According to HSE12+SOC, the (010) face of Ag$_3$AuS$_2$ [Ibam] (d$_{slab}$ = 6.3 Å) has a calculated VBM–CBM gap of 2.95 eV. According to HSE06, FeRh$_2$Al$_8$ [Immm] (remark: not the ground state) has a calculated VBM–CBM gap of 0.00 eV. At the LDA level, the (101) face of PbSnSe$_2$ [P4/nmm] (d$_{slab}$ = 8.0 Å) shows a calculated VBM–CBM gap of 0.67 eV. According to WC, a (110) film of Ta2W (about 9 Å thick ({611} on the underlying cubic axes)) has a calculated VBM–CBM gap of 0.00 eV. At the HSEsol level, the (100) surface plane of Rb2RuCl5Br [No. 107] (3.5 Å thick) shows a calculated VBM–CBM gap of 1.78 eV. At the r²SCAN level, the (110) face of Y$_3$RhPd$_2$InSn$_2$ [Amm2] (d$_{slab}$ = 7.1 Å) shows a calculated VBM–CBM gap of 0.00 eV. According to HSE06, the (100) face of GeSc$_2$Te$_4$ [I$\bar{4}$m2] (d$_{slab}$ = 5.8 Å) has a calculated VBM–CBM gap of 1.42 eV. According to HSE06, Zr2S [P-3m1] has a calculated VBM–CBM gap of 0.00 eV.